Calculated properties

r²SCAN run on Pu3Si2 (P4/mbm, #127), Al_Si center, 1 in every 12 substituted (remark: doubtful: it includes the strain energy of another functional's geometry) finished: substitutional energy = 1.18 eV
vdW-DF-C09 run on wolframite-type ScTaO4, Sc-site vanadium, 1 in every 4 substituted (remark: doubtful: it includes the strain energy of another functional's geometry) finished: substitutional energy = 4.05 eV
HSE run on ZnInGeN3 (P2_1, #4), Ga_Ge center, 1 in every 6 substituted (remark: doubtful: it includes the strain energy of another functional's geometry) finished: substitutional energy = 1.86 eV
BEEF-vdW run on Pd2In3 (P-3m1, #164), Sn_Pd center, 1 in every 12 substituted (remark: doubtful: it includes the strain energy of another functional's geometry) finished: substitutional energy = 1.87 eV
GGA-PBEsol run on SnGe9 (I-4m2, #119), Si_Sn center, 1 in every 5 substituted finished: substitutional energy = -0.18 eV
r²SCAN run on MgCu2Zn4 (I4/mmm, #139), Mn_Mg center, 1 in every 4 substituted finished: substitutional energy = 0.12 eV
BEEF-vdW run on BiSb3S6 (P21/m), Ge substituting for Sb (site 1 of 3), 1 in 12 (remark: doubtful: it includes the strain energy of another functional's geometry) finished: substitutional energy = 0.61 eV
HSE run on BaMnNiP2 (I-4m2, #119), Cr_Mn center, 1 in every 5 substituted finished: substitutional energy = -0.68 eV
GGA-PBEsol run on K2MnGeF6 (R-3), Al substituting for Ge, 1 in 4 finished: substitutional energy = -2.56 eV
r²SCAN run on In2BAs3 (P3m1, #156), Ga_In center (site 4 of 4), 1 in every 16 substituted finished: substitutional energy = -0.40 eV
PET-MAD-S 1.6 (machine-learned potential) run on chalcopyrite ZnSiAs2 (I-42d), Mg substituting for Zn, 1 in 10 finished: substitutional energy = -0.37 eV
r²SCAN run on HfTi2Te6, Ti-site vanadium in a sheet, 1 in every 8 substituted (remark: doubtful) finished: substitutional energy = 1.07 eV
r2SCAN+D3(BJ) run on Zr2TiGeO8 (P2), Pd substituting for Ge, 1 in 4 (remark: doubtful: it includes the strain energy of another functional's geometry) finished: substitutional energy = 4.89 eV
GGA-PBEsol run on CuAu-ordered CuInS2 (P-4m2), Zn substituting for In, 1 in 8 finished: substitutional energy = -0.15 eV
GGA-PBEsol run on Hf5Si3 (P6_3/mcm, #193), Mg_Hf center (15-fold site), 1 in every 20 substituted finished: substitutional energy = 1.41 eV
HSE run on orthorhombic perovskite YGaO3, Cd_Ga center, 1 in every 8 substituted (remark: doubtful: it includes the strain energy of another functional's geometry) finished: substitutional energy = 5.10 eV